Computed values

When NaSb₄Te₇ (P3̄m1) is calculated with r²SCAN+rVV10, the ρ is 6.05 g/cm3, the ΔE vs. competing phases is 16 meV/atom, the cohesive energy is 2.73 eV atom⁻¹ and the density of states at the Fermi energy is 0.26 per eV per atom.
When Mn₃FeAl₄ (I4/mmm) is calculated with r2SCAN meta-GGA, the modulus of rigidity (G) is 77 GPa and the Young's modulus (Y) is 185 GPa.
We ran HSE06 hybrid DFT on Ba₁₆Al₃₁AsO₆₄ (P1) and found that its calculated electronic band gap is 4.21 eV.
When a Mg interstitial defect in Ag₂HgGeTe₂S₂ (C2) is calculated with r²SCAN+rVV10, against HSE06's band edges, the defect donor level below the conduction band edge is 0.05 eV and the deepest defect transition level, from the nearer of the VBM and CBM is 0.05 eV.
When CuSbTe (C2/m) is calculated with r²SCAN+rVV10, the E_exf per unit area is 21.3 meV/Å² and the exfoliation energy without dispersion correction is 6.65 meV/Å².
When Zr₈In (Cmcm) is calculated with r²SCAN+rVV10, the bulk modulus K is 98 GPa.
When La₂PoI₂ (P3̄m1) is calculated with vdW-DF3-opt2, the E_exf per unit area is 14.06 meV/Å².
When the (10-1) surface of Ti12Sn3GeO32 (C2) is calculated with r2SCAN meta-GGA, the surface energy per unit area is 1.62 J/m².
We ran r2SCAN meta-GGA on the MnGa₂(210) surface (P4/mmm) (remark: perhaps lowered by a distortion) and found that its surface energy per unit area is 1.12 J/m².
When ScRuIn (P6̄2m) is calculated with r2SCAN meta-GGA, the bulk modulus K is 123 GPa.
We ran r²SCAN+rVV10 on the ScAg₂(112) surface (I4/mmm) and found that its surface energy per unit area is 1.57 J/m².
When the (112) surface of Ca3Au4In7 (C2/m) is calculated with r2SCAN meta-GGA, the molecular NH₃ adsorption energy (DFT, r2SCAN) is -0.96 eV.
We ran r2SCAN meta-GGA on a neutral vacant vanadium site in TaVB₃ (Cmcm) and found that its vacancy-induced change in total magnetic moment is 0.00 μB.
When β-VTeO₄ is calculated with r²SCAN+U, the ΔH_f is -1.83 eV atom⁻¹.
When ZnAl₃ (Pm3̄m) is calculated with r2SCAN meta-GGA, the ρ is 3.87 g/cm3, the ΔE vs. competing phases is 41 meV/atom, the cohesive energy is 3.02 eV atom⁻¹ and the density of states at the Fermi energy is 0.35 per eV per atom.
We ran r²SCAN+rVV10 on Sc₂Hf₂N₃ (C2/m) and found that its ΔH_f is -1.86 eV atom⁻¹.